{"formula": "Ca₂AgGe", "sg": "P4/mmm, no. 123", "xc": "r2SCAN meta-GGA", "interband ε2 at 3 eV": 7.3, "interband ε2 at 5 eV": 4.1}
{"formula": "Eu₂Sc₂Ge₂O", "sg": "I4/mmm, no. 139", "xc": "r2SCAN meta-GGA", "interband ε2 at 3 eV": 9.2, "interband ε2 at 5 eV": 6.4}
{"formula": "SrLa₂Zn₂Ga₂", "sg": "R3̄m, no. 166", "xc": "r2SCAN meta-GGA", "interband ε2 at 0.5 eV": 23, "interband ε2 at 0.75 eV": 44, "interband ε2 at 1 eV": 34, "interband ε2 at 1.25 eV": 28, "interband ε2 at 1.5 eV": 28, "interband ε2 at 2 eV": 38}
{"formula": "Sr₂Pd₃Ga₂", "sg": "C2/m, no. 12", "xc": "r2SCAN meta-GGA", "interband ε2 at 3 eV": 8.6, "interband ε2 at 5 eV": 4.0}
{"formula": "YAuGa2", "sg": "Cmcm", "xc": "r2SCAN meta-GGA", "interband ε2 at 3 eV": 17, "interband ε2 at 5 eV": 7.8}
{"formula": "TlAmS2", "sg": "R-3m", "xc": "r2SCAN+rVV10", "interband ε2 at 0.5 eV": 3.1, "interband ε2 at 0.75 eV": 5.6, "interband ε2 at 1 eV": 1.3, "interband ε2 at 1.25 eV": 1.2, "interband ε2 at 1.5 eV": 2.2, "interband ε2 at 2 eV": 2.4}
{"formula": "La3Mg7Pt4", "sg": "C2/m", "xc": "r2SCAN meta-GGA", "interband ε2 at 3 eV": 8.4, "interband ε2 at 5 eV": 4.9}
{"formula": "BaAgGaGe₂", "sg": "I4̄m2, no. 119", "xc": "r2SCAN meta-GGA", "interband ε2 at 0.5 eV": 51, "interband ε2 at 0.75 eV": 39, "interband ε2 at 1 eV": 28, "interband ε2 at 1.25 eV": 25, "interband ε2 at 1.5 eV": 22, "interband ε2 at 2 eV": 20}
{"formula": "Ti₄VRh₃", "sg": "I4/mmm, no. 139", "xc": "r2SCAN meta-GGA", "interband ε2 at 3 eV": 15, "interband ε2 at 5 eV": 12}
{"formula": "Y₃Co₂Pt", "sg": "P4/mmm, no. 123", "xc": "r2SCAN meta-GGA", "interband ε2 at 0.5 eV": 16, "interband ε2 at 0.75 eV": 11, "interband ε2 at 1 eV": 9.8, "interband ε2 at 1.25 eV": 12, "interband ε2 at 1.5 eV": 19, "interband ε2 at 2 eV": 18}
{"formula": "CoIr3", "sg": "Pm-3m", "xc": "r2SCAN meta-GGA", "interband ε2 at 0.5 eV": 184, "interband ε2 at 0.75 eV": 143, "interband ε2 at 1 eV": 103, "interband ε2 at 1.25 eV": 74, "interband ε2 at 1.5 eV": 57, "interband ε2 at 2 eV": 36}
{"formula": "LaNi₂Zn", "sg": "R3̄m, no. 166", "xc": "r2SCAN meta-GGA", "interband ε2 at 0.5 eV": 88, "interband ε2 at 0.75 eV": 39, "interband ε2 at 1 eV": 23, "interband ε2 at 1.25 eV": 22, "interband ε2 at 1.5 eV": 27, "interband ε2 at 2 eV": 20}
{"formula": "BaNiCuSi", "sg": "P6₃mc, no. 186", "xc": "r2SCAN meta-GGA", "interband ε2 at 0.5 eV": 30, "interband ε2 at 0.75 eV": 19, "interband ε2 at 1 eV": 18, "interband ε2 at 1.25 eV": 18, "interband ε2 at 1.5 eV": 14, "interband ε2 at 2 eV": 9.8}
{"formula": "La₈P₃OS₄", "sg": "R3̄m, no. 166", "xc": "r2SCAN+rVV10", "interband ε2 at 0.5 eV": 24, "interband ε2 at 0.75 eV": 8.0, "interband ε2 at 1 eV": 3.1, "interband ε2 at 1.25 eV": 1.6, "interband ε2 at 1.5 eV": 1.2, "interband ε2 at 2 eV": 1.0}
{"formula": "PtCu₂Au", "sg": "P4/mmm, no. 123", "xc": "r2SCAN meta-GGA", "interband ε2 at 3 eV": 10, "interband ε2 at 5 eV": 5.9}
{"formula": "CaAg₅Sn₂", "sg": "Immm, no. 71", "xc": "r2SCAN meta-GGA", "interband ε2 at 0.5 eV": 47, "interband ε2 at 0.75 eV": 39, "interband ε2 at 1 eV": 26, "interband ε2 at 1.25 eV": 22, "interband ε2 at 1.5 eV": 19, "interband ε2 at 2 eV": 14}
{"formula": "TaMo₂", "sg": "P3̄m1, no. 164", "xc": "r2SCAN meta-GGA", "interband ε2 at 0.5 eV": 32, "interband ε2 at 0.75 eV": 34, "interband ε2 at 1 eV": 33, "interband ε2 at 1.25 eV": 36, "interband ε2 at 1.5 eV": 34, "interband ε2 at 2 eV": 22}
{"formula": "Ba₂Mg₂SnSi", "sg": "P4mm, no. 99", "xc": "r2SCAN meta-GGA", "interband ε2 at 3 eV": 16, "interband ε2 at 5 eV": 4.7}
{"formula": "Y₆SiSe₂S₃", "sg": "C2/m, no. 12", "xc": "r2SCAN meta-GGA", "interband ε2 at 3 eV": 5.1, "interband ε2 at 5 eV": 4.9}
{"formula": "Hf₃TaC₄", "sg": "Cmmm, no. 65", "xc": "r2SCAN meta-GGA", "interband ε2 at 0.5 eV": 6.2, "interband ε2 at 0.75 eV": 7.9, "interband ε2 at 1 eV": 7.0, "interband ε2 at 1.25 eV": 6.1, "interband ε2 at 1.5 eV": 5.8, "interband ε2 at 2 eV": 7.8}
{"formula": "Ag₄InGa₂", "sg": "Cmmm, no. 65", "xc": "r2SCAN meta-GGA", "interband ε2 at 0.5 eV": 61, "interband ε2 at 0.75 eV": 40, "interband ε2 at 1 eV": 34, "interband ε2 at 1.25 eV": 36, "interband ε2 at 1.5 eV": 27, "interband ε2 at 2 eV": 18}
{"formula": "Pd₃Bi₂S₂", "sg": "C2/m, no. 12", "xc": "r2SCAN meta-GGA", "interband ε2 at 0.5 eV": 35, "interband ε2 at 0.75 eV": 31, "interband ε2 at 1 eV": 25, "interband ε2 at 1.25 eV": 23, "interband ε2 at 1.5 eV": 23, "interband ε2 at 2 eV": 18}
{"formula": "Ca₂Ag₉Zn₃", "sg": "C222, no. 21", "xc": "r2SCAN meta-GGA", "interband ε2 at 0.5 eV": 85, "interband ε2 at 0.75 eV": 63, "interband ε2 at 1 eV": 49, "interband ε2 at 1.25 eV": 35, "interband ε2 at 1.5 eV": 22, "interband ε2 at 2 eV": 8.6}
{"formula": "NbPdPtAl", "sg": "P4mm, no. 99", "xc": "r2SCAN meta-GGA", "interband ε2 at 0.5 eV": 61, "interband ε2 at 0.75 eV": 34, "interband ε2 at 1 eV": 27, "interband ε2 at 1.25 eV": 24, "interband ε2 at 1.5 eV": 22, "interband ε2 at 2 eV": 15}